Simulation summary

WC gives CoPt₆Sn [P4/mmm, no. 123] a density of states within about 0.2 eV of the Fermi level of 1.095 states/eV per atom, a spin polarisation near the Fermi level of -34.14 % and a largest spin moment on one atom of 2.200 μB.

r2SCAN meta-GGA predicts that Ca₄NiO₆ [R3̄c, no. 167] has a formation energy of -2.66 eV/atom.

rVV10 gives TaPt₂SSe₅ [P3m1, no. 156] an elastic constant C33 of 37.54 GPa, an elastic constant C44 of 16.98 GPa and a Poisson's ratio (Hill average) of 0.263.

DFT (PBEsol) predicts that Hf3AlP [Cmcm] has a bulk modulus of 126 GPa.